First-principles data

At the r2SCAN level, a slab model of the (0001) surface of Mo1 Ru2 (about 13 Å thick, with cobalt in place of the outermost ruthenium) shows a total magnetic moment per atom of 0.56 μB per atom.
At the rev-vdW-DF2 level, a Re-on-Nb substitution in A15 Nb₃Ir (site fraction 1/24) shows a mean density of states in a window of roughly ±0.4 eV centred on E_F of 0.812 states/eV per atom.
At the r2SCAN level, a slab model of the (110) surface of Ca1 Mg1 P2 Sr1 (film thickness ~8 Å, plane indexed on the ordered lattice) shows an EA of 1.89 eV.
According to PBEsol+DMFT, the (100) surface of Mn2FeCo (I4/mmm) (3.4 Å film) has a computed E_gap of 0.00 eV.